Computed values

* wurtzite GaN in P63mc, interstitial Pt, charge +3, spin 1/2, about C1 symmetry, nucleus: Ga with 4 N at 1.82 to 2.09 Å and 1 Pt at 2.40 Å, 2.4 Å from the atom with the most spin: DD-PBE0 on HSE06 geometries (remark: this charge is never the stable one) nuclear quadrupole coupling constant (NQCC) of gallium-69 -60.2 MHz, spin density integrated over the atom's Voronoi cell -0.003 electrons
* monoclinic Ga2O3, O monovacancy paired with In incorporated on the Ga sublattice, charge +1, spin 1/2, on the Ga site with 4 O at a mean 1.84 Å and the O site with 3 Ga at a mean 1.91 Å, about Cs symmetry, nucleus: Ga with 6 O at 1.92 to 2.08 Å, 3.53 Å from the atom with the most spin, mean of 2 alike: r2SCAN on HSE06 geometries (remark: this charge is never the stable one) nuclear quadrupole coupling constant (NQCC) of gallium-69 12.0 MHz, spin density integrated over the atom's Voronoi cell 0.003 electrons